Calculated properties

When NaPbBi7Si6O24 [P3, No. 143] is calculated with DFT (r2SCAN), the shear modulus G is 33 GPa and the elastic modulus is 82 GPa.

We ran DFT (r2SCAN) on Ir5Be3Si2 [R-3m, No. 166] and found that its shear modulus G is 148 GPa and its elastic modulus is 379 GPa.

We ran DFT (r2SCAN) on Li3Ag4Cd6In7S20 [I-4] and found that its shear modulus G is 16 GPa and its elastic modulus is 43 GPa.

We ran r2SCAN+U+rVV10 on Ni3(Se2O7)(SeO4)2 [Cmcm, No. 63] and found that its shear modulus G is 25 GPa and its elastic modulus is 67 GPa.

We ran r2SCAN+rVV10 on spinel Lu2CdSe4 and found that its shear modulus G is 20 GPa and its elastic modulus is 55 GPa.

When Sc5HfN4 [C2/m] is calculated with DFT (r2SCAN), the shear modulus G is 109 GPa and the elastic modulus is 264 GPa.

We ran DFT (r2SCAN) on Zr2Ta2C3N [I4/mmm, No. 139] and found that its shear modulus G is 202 GPa and its elastic modulus is 489 GPa.

We ran DFT (r2SCAN) on Re23OsAl24Si24 [Amm2] and found that its shear modulus G is 175 GPa and its elastic modulus is 416 GPa.

We ran r2SCAN+rVV10 on ordered In0.25Ga0.75BO3 [C2/c, No. 15] and found that its shear modulus G is 88 GPa and its elastic modulus is 230 GPa.

When BaCu2O4 [Cmmm, No. 65] is calculated with DFT (r2SCAN), the shear modulus G is 29 GPa and the elastic modulus is 76 GPa.

When Bi6CuZr6S19Cl5 [Pmn21, No. 31] is calculated with r2SCAN+rVV10, the shear modulus G is 14 GPa and the elastic modulus is 36 GPa.

We ran DFT (r2SCAN) on FeRh3 [Pm-3m, No. 221] and found that its shear modulus G is 124 GPa and its elastic modulus is 319 GPa.

We ran DFT (PBEsol) on Li7Zn2P [R3m, No. 160] and found that its shear modulus G is 21 GPa and its elastic modulus is 53 GPa.

We ran r2SCAN+rVV10 on LiBiTeI2 [P3m1, No. 156] and found that its shear modulus G is 8 GPa and its elastic modulus is 20 GPa.

We ran DFT (r2SCAN) on Zr2MoRe2Os [Cmcm, No. 63] and found that its shear modulus G is 60 GPa and its elastic modulus is 168 GPa.

When BaPtGa [P-6m2] is calculated with DFT (r2SCAN), the shear modulus G is 11 GPa and the elastic modulus is 32 GPa.

When NaLi13Cu7Sn7 [R3m, No. 160] is calculated with r2SCAN+rVV10, the shear modulus G is 30 GPa and the elastic modulus is 76 GPa.

When Ba5P9 [Fdd2, No. 43] is calculated with r2SCAN+rVV10, the shear modulus G is 21 GPa and the elastic modulus is 53 GPa.

When Gd3ScO6 [Cmc21, No. 36] is calculated with DFT (r2SCAN), the shear modulus G is 61 GPa and the elastic modulus is 160 GPa.

When BaMn(SO4)2 [P321, No. 150] is calculated with r2SCAN+U, the shear modulus G is 26 GPa and the elastic modulus is 61 GPa.

When ZnIn2GeN4 [P-4] is calculated with DFT (r2SCAN), the shear modulus G is 72 GPa and the elastic modulus is 188 GPa.

We ran r2SCAN+rVV10 on MgGe4Te2 [R-3m, No. 166] and found that its shear modulus G is 27 GPa and its elastic modulus is 69 GPa.

We ran DFT (r2SCAN) on Ba2C3 [C2/m, No. 12] and found that its shear modulus G is 14 GPa and its elastic modulus is 37 GPa.

We ran DFT (PBEsol) on BaZr5TlN [Pmmn, No. 59] and found that its shear modulus G is 28 GPa and its elastic modulus is 69 GPa.